DFT results

TaAu4 in I4/mmm by r2SCAN -> a-axis lattice constant 2.936 Å, unit cell dimension c 20.27 Å, density ρ 18.41 g/cm3, mean NN distance 2.879 Å, mean separation ⟨d⟩ between tantalum and its 12 closest neighbors 2.880 Å
AuBS2 in P21, monoclinic by mBJ -> hole eff. mass (directional harmonic avg.) 0.735 mₑ
MgInGaO4 in Imma, neutral In vacancy, 28-atom cell by r²SCAN+D4 -> net magnetic moment of the simulation cell (spin only) 3 μ_B, maximum local spin moment 0.652 μ_B
NiGe4 in P4/nbm, tetragonal by r2SCAN (remark: doubtful) -> formation energy 0.09 eV atom⁻¹
V2NbS6 in P-31m, trigonal by r²SCAN+D3(BJ) -> mean density of states in a window of roughly ±0.4 eV centred on EF 0.515 states/eV per atom, spin polarization around the Fermi energy 71.30 %, maximum local spin moment 1.353 μ_B
Zn8PdCa3(100) surface in C2/m, monoclinic, d_slab = 8.7 Å by r²SCAN+D3(BJ)-ATM -> vacuum work function 3.47 eV
Sn3AgAu3(10-11) surface in R-3, rhombohedral, d_slab = 12.9 Å by r2SCAN -> surface energy γ 0.58 J/m^2
Mo3S3SeTe2 in Cm, monoclinic, two-dimensional crystal, thickness 1 layer by HSE12s -> computed band gap Eg 1.83 eV